[r2SCAN meta-GGA] nickel monoaluminide (NiAl) in Pm-3m, relaxed [100] tensile loading at a fixed hydrostatic pressure of 8 GPa, with the pressurized crystal as the stress and strain reference: distance between the Ni-Ni neighbours that the load stretches most (at 0% tensile strain) = 2.821 Å, distance between the Ni-Ni neighbours that the load stretches most (at 1% tensile strain) = 2.850 Å, distance between the Ni-Ni neighbours that the load stretches most (at 2.5% tensile strain) = 2.892 Å, distance between the Ni-Ni neighbours that the load stretches most (at 5% tensile strain) = 2.963 Å, distance between the Ni-Ni neighbours that the load stretches most (at 7.5% tensile strain) = 3.033 Å, distance between the Ni-Ni neighbours that the load stretches most (at 10% tensile strain) = 3.104 Å
[r2SCAN meta-GGA] nickel monosilicide (NiSi) in Pnma, MnP-type cell with c > a > b, [010] shear loading on (101), otherwise stress-free: distance between the Ni-Ni neighbours that the load stretches most (at 11.4% shear strain) = 2.921 Å